Simulation summary

According to DFT (r2SCAN), monoclinic Ca3Mg7Ag4 (C2/m) has a reflectivity for light of wavelength 450 nm of 75 %, a reflectivity for light of wavelength 550 nm of 83 %, a reflectivity for light of wavelength 633 nm of 85 % and a reflectivity for light of wavelength 650 nm of 85 %. At the DFT (r2SCAN) level, MgAu3Zn2 (Cmmm) shows a reflectivity for light of wavelength 450 nm of 81 %, a reflectivity for light of wavelength 550 nm of 75 %, a reflectivity for light of wavelength 633 nm of 71 % and a reflectivity for light of wavelength 650 nm of 71 %. At the DFT (r2SCAN) level, cubic Pd2CuAl (Fm-3m) shows a reflectivity for light of wavelength 450 nm of 46 %, a reflectivity for light of wavelength 550 nm of 57 %, a reflectivity for light of wavelength 633 nm of 61 % and a reflectivity for light of wavelength 650 nm of 62 %. At the DFT (r2SCAN) level, monoclinic Cu2Au3Ga2 (C2/m) shows a reflectivity for light of wavelength 450 nm of 60 %, a reflectivity for light of wavelength 550 nm of 73 %, a reflectivity for light of wavelength 633 nm of 77 % and a reflectivity for light of wavelength 650 nm of 77 %. According to DFT (r2SCAN), orthorhombic Sc3Ir4Si4 (Immm) has a reflectivity for light of wavelength 450 nm of 46 %, a reflectivity for light of wavelength 550 nm of 45 %, a reflectivity for light of wavelength 633 nm of 47 % and a reflectivity for light of wavelength 650 nm of 47 %. According to DFT (r2SCAN), tetragonal VMn5Al4 (P4/mmm) has a reflectivity for light of wavelength 450 nm of 49 %, a reflectivity for light of wavelength 550 nm of 49 %, a reflectivity for light of wavelength 633 nm of 49 % and a reflectivity for light of wavelength 650 nm of 49 %. At the r2SCAN+rVV10 level, monoclinic HgCd2In2Br6 (P2/m) shows a reflectivity for light of wavelength 450 nm of 19 %, a reflectivity for light of wavelength 550 nm of 13 %, a reflectivity for light of wavelength 633 nm of 28 % and a reflectivity for light of wavelength 650 nm of 31 %. According to DFT (r2SCAN), Fe3Ni (I4/mmm) has a reflectivity for light of wavelength 450 nm of 59 %, a reflectivity for light of wavelength 550 nm of 59 %, a reflectivity for light of wavelength 633 nm of 62 % and a reflectivity for light of wavelength 650 nm of 61 %. At the DFT (r2SCAN) level, monoclinic Zr6CN5 (C2/m) shows a reflectivity for light of wavelength 450 nm of 34 %, a reflectivity for light of wavelength 550 nm of 87 %, a reflectivity for light of wavelength 633 nm of 92 % and a reflectivity for light of wavelength 650 nm of 92 %. According to DFT (r2SCAN), WC-type VN has a reflectivity for light of wavelength 450 nm of 55 %, a reflectivity for light of wavelength 550 nm of 51 %, a reflectivity for light of wavelength 633 nm of 49 % and a reflectivity for light of wavelength 650 nm of 49 %. At the DFT (r2SCAN) level, monoclinic Ni3RuB2 (C2/m) shows a reflectivity for light of wavelength 450 nm of 44 %, a reflectivity for light of wavelength 550 nm of 51 %, a reflectivity for light of wavelength 633 nm of 59 % and a reflectivity for light of wavelength 650 nm of 61 %. At the DFT (r2SCAN) level, tetragonal CaCrRuP2 (I-4m2) shows a reflectivity for light of wavelength 450 nm of 41 %, a reflectivity for light of wavelength 550 nm of 42 %, a reflectivity for light of wavelength 633 nm of 47 % and a reflectivity for light of wavelength 650 nm of 47 %. According to DFT (r2SCAN), cubic Y6Mg23Rh (Fm-3m) has a reflectivity for light of wavelength 450 nm of 69 %, a reflectivity for light of wavelength 550 nm of 70 %, a reflectivity for light of wavelength 633 nm of 69 % and a reflectivity for light of wavelength 650 nm of 68 %. According to DFT (r2SCAN), orthorhombic MnCo4Zn2 (Cmmm) has a reflectivity for light of wavelength 450 nm of 53 %, a reflectivity for light of wavelength 550 nm of 59 %, a reflectivity for light of wavelength 633 nm of 62 % and a reflectivity for light of wavelength 650 nm of 62 %. At the DFT (r2SCAN) level, tetragonal Ta4Nb4Pd (I4/mmm) shows a reflectivity for light of wavelength 450 nm of 55 %, a reflectivity for light of wavelength 550 nm of 60 %, a reflectivity for light of wavelength 633 nm of 65 % and a reflectivity for light of wavelength 650 nm of 65 %. At the DFT (r2SCAN) level, BaIn4Sn2 (P42/mnm) shows a reflectivity for light of wavelength 450 nm of 73 %, a reflectivity for light of wavelength 550 nm of 75 %, a reflectivity for light of wavelength 633 nm of 74 % and a reflectivity for light of wavelength 650 nm of 74 %.